Simulation summary

bare amorphous InGaZnO4, surface Zn atom (bonded to 3 O, and to O of the adsorbate; 0.7 Å below the adsorbate-free surface's top heavy atom; one of 3 alike) beside reacted Si(OEt)4 (split into C6H15O3Si (on O and Zn) and C2H5O (on Zn)), coverage 0.86 per nm² | r²SCAN on r²SCAN+rVV10 geometries (remark: one small patch, and a learned potential made the glass; other products may be lower) | ground-state QTAIM charge of Zn 1.34 e | net Bader charge of the core-ionized zinc atom, core-hole charge included 1.95 e | max–min spread in initial-state Zn 2p3/2 chemical shifts among like atoms 0.58 eV
atomic N adsorbed on α-cristobalite SiO2(101) with 4.9 F per nm², coverage 0.61 per nm², reacted: NO (with O from the surface, on Si) | r²SCAN+rVV10 (remark: not checked against measurements; other products may be lower) | ΔE_ads, reactive, from the gas phase (exothermic < 0) -0.65 eV